r2SCAN+rVV10 with HSE06 band edges gives tetragonal InGaP₂(100) [zincblende (110)]/hexagonal AgCoO₂(10-10) a valence band offset (film relative to the substrate) of 0.864 eV and a conduction band offset (film relative to the substrate) of -0.150 eV. r2SCAN+rVV10 with HSE06 band edges gives PbFCl-type NdSF(001)/tetragonal WO₃(001) (remark: 4f levels left out) a valence band offset (film relative to the substrate) of 2.10 eV and a conduction band offset (film relative to the substrate) of 2.49 eV. r2SCAN+rVV10 with HSE06 band edges gives orthorhombic Ca₃SiO(110)/hexagonal WSe₂(0001) a valence band offset (film relative to the substrate) of 1.29 eV and a conduction band offset (film relative to the substrate) of 0.430 eV. r2SCAN+rVV10 with HSE06 band edges gives trigonal Pr₂O₂Se(01-11)/tetragonal CuInS₂(101) (remark: 4f levels left out) a valence band offset (film relative to the substrate) of -0.0188 eV and a conduction band offset (film relative to the substrate) of 1.80 eV.